compound	symmetry	case	functional	remark	result
Ru3Rh intermetallic	No. 187	-	DFT (PBEsol)	-	mean density of states in a window of roughly ±0.2 eV centred on E_F 0.842 states/eV per atom; ⟨v_F⟩ 5.473 10⁵ m/s; polycrystalline shear modulus in the Voigt-Reuss-Hill approximation 187.0 GPa; Young's modulus (Voigt–Reuss–Hill average) 472.8 GPa; elastic stiffness coefficient c11 598.9 GPa; elastic stiffness coefficient c12 202.6 GPa
CdZnO2 (cadmium zinc oxide)	No. 156	-	DFT-LDA	-	heat of formation -1.4 eV/atom
VMoN2 (vanadium molybdenum nitride)	No. 123	-	AM05	doubtful	maximum site-projected spin moment 0.000 Bohr magnetons
Te2MoO9	P-3m1	at 6 GPa	DFT (PBE)	doubtful: the gap is so narrow that the bands may be inverted	directionally averaged hole effective mass (harmonic mean) 1.297 m₀
SSe5Sn4Te2	No. 156	+3% (0001) biaxial strain	PBE+D3(BJ)	-	mean density of states in a window of roughly ±0.4 eV centred on E_F 0.306 states/eV per atom; average of the two in-plane principal stresses (tension taken as positive) 1.988 GPa
MoS2Te2W	No. 187	+0.5% [0001] uniaxial strain	PBE+D3(BJ)	-	lattice parameter a 3.315 angstrom; unit cell dimension c 12.93 angstrom; mass density 8.084 g/cc; ⟨d_NN⟩ 2.572 angstrom; d_min(W–first shell) 2.703 angstrom; longest center-to-vertex distance in the W coordination polyhedron 2.703 angstrom
Cd3ZnSe4 (cadmium zinc selenide)	No. 215	-	optB86b-vdW	-	calculated energy band gap 0.6 eV
TiCrN2	P4/mmm	-	PET-OMat-S (machine-learned potential)	-	volume per atom 9 Å³ per atom